r2SCAN predicts that the strontium/alumina interface (remark: a learned potential made the glass; this method failed a lab check: effective work function on HfO₂) has a Φ_m,eff of 3.34 eV. r2SCAN predicts that Mg3Ba on amorphous HfSiO4 (remark: a learned potential made the glass; this method failed a lab check: effective work function on HfO₂) has a Φ_m,eff of 3.53 eV. r2SCAN predicts that the IrRh/hafnium oxide interface (remark: a learned potential made the glass; this method failed a lab check: effective work function on HfO₂) has a Φ_m,eff of 4.82 eV.